## Ba2AuSi [R3m]
PBEsol results
remark: without LO-TO splitting
highest optical phonon frequency at Γ: 237 cm⁻¹

## PtGeTe [Pca21]
PBEsol results
remark: without LO-TO splitting
highest optical phonon frequency at Γ: 235 cm⁻¹

## TiPtPdAu [I-4m2]
EAM (force field) results
remark: without LO-TO splitting
highest optical phonon frequency at Γ: 233 cm⁻¹

## TiMnS4 [P2/m]
rVV10 results
remark: without LO-TO splitting
highest optical phonon frequency at Γ: 342 cm⁻¹

## Mn2Au3Al [P4mm]
PBEsol results
remark: without LO-TO splitting
highest optical phonon frequency at Γ: 263 cm⁻¹

## Pt3S4Te2 [C2/m]
PBEsol results
remark: without LO-TO splitting
highest optical phonon frequency at Γ: 324 cm⁻¹

## Cd3HgZnS5 [R3m]
PBEsol results
remark: without LO-TO splitting
highest optical phonon frequency at Γ: 322 cm⁻¹

## Sc2RuBi [P4/mmm]
PBEsol results
remark: without LO-TO splitting
highest optical phonon frequency at Γ: 291 cm⁻¹

## Zn3SSeTe [Imm2]
Stillinger-Weber (force field) results
remark: without LO-TO splitting
highest optical phonon frequency at Γ: 426 cm⁻¹

## InAlPSb [P3m1]
PET-OMAD-S (machine-learned potential) results
remark: without LO-TO splitting
highest optical phonon frequency at Γ: 408 cm⁻¹

## Ca3PdIn3Ge2 [P-62m]
PET-OMat-S (machine-learned potential) results
remark: without LO-TO splitting
highest optical phonon frequency at Γ: 197 cm⁻¹

## CaNi2Ga2 [I4/mmm]
MACE-MPA-0 (machine-learned potential) results
remark: without LO-TO splitting
highest optical phonon frequency at Γ: 195 cm⁻¹

## ScZrSe [P4/nmm]
PBEsol results
remark: without LO-TO splitting
highest optical phonon frequency at Γ: 236 cm⁻¹

## Y2TeS [P6_3/mmc]
PBEsol results
remark: without LO-TO splitting
highest optical phonon frequency at Γ: 323 cm⁻¹

## BiTeS2O [P4/nmm]
MACE-MPA-0 (machine-learned potential) results
remark: without LO-TO splitting
highest optical phonon frequency at Γ: 460 cm⁻¹

## TaNbVW [F-43m]
PBEsol results
remark: without LO-TO splitting
highest optical phonon frequency at Γ: 248 cm⁻¹

## Ti4VN4 [I4/m]
PBEsol results
remark: without LO-TO splitting
highest optical phonon frequency at Γ: 674 cm⁻¹

## Sr2ZnPAs [Cmc2_1]
PBEsol results
remark: without LO-TO splitting
highest optical phonon frequency at Γ: 260 cm⁻¹

## Zr2TaFe [P4mm]
PET-OMat-S (machine-learned potential) results
remark: without LO-TO splitting
highest optical phonon frequency at Γ: 190 cm⁻¹

## PdNi3 [R-3m]
PET-OMat-S (machine-learned potential) results
remark: without LO-TO splitting
highest optical phonon frequency at Γ: 284 cm⁻¹

## InGaSSe [P2/m]
r2SCAN results
remark: doubtful: it relaxed to a cell whose proportions differ from the given one's by over 8%; without LO-TO splitting
highest optical phonon frequency at Γ: 344 cm⁻¹

## In6HgTe4 [P-1]
PBEsol results
remark: without LO-TO splitting
highest optical phonon frequency at Γ: 130 cm⁻¹

## HfVAu4 [P4/mmm]
PET-OMat-S (machine-learned potential) results
remark: without LO-TO splitting
highest optical phonon frequency at Γ: 200 cm⁻¹

## Hf2ZrNi [P4/mmm]
PBEsol results
remark: without LO-TO splitting
highest optical phonon frequency at Γ: 192 cm⁻¹

## SrAg2Bi2 [P4/nmm]
MACE-MPA-0 (machine-learned potential) results
remark: without LO-TO splitting
highest optical phonon frequency at Γ: 137 cm⁻¹

## MgLa3Al [Cmcm]
PET-OMat-S (machine-learned potential) results
remark: without LO-TO splitting
highest optical phonon frequency at Γ: 209 cm⁻¹

## PbMn2Cl6 [P-31m]
PET-OMat-S (machine-learned potential) results
remark: without LO-TO splitting
highest optical phonon frequency at Γ: 240 cm⁻¹

## WPt4 [I4/m]
PBEsol results
remark: without LO-TO splitting
highest optical phonon frequency at Γ: 178 cm⁻¹

## BaV2F12 [P1]
rVV10 results
remark: without LO-TO splitting
highest optical phonon frequency at Γ: 754 cm⁻¹

## ZrPd5Zn4 [P4/mmm]
PBEsol results
remark: without LO-TO splitting
highest optical phonon frequency at Γ: 203 cm⁻¹

## SnGe4SSe4 [R3m]
PBEsol results
remark: without LO-TO splitting
highest optical phonon frequency at Γ: 231 cm⁻¹

## AgInZrTe3 [P2_1/m]
r2SCAN results
remark: without LO-TO splitting
highest optical phonon frequency at Γ: 198 cm⁻¹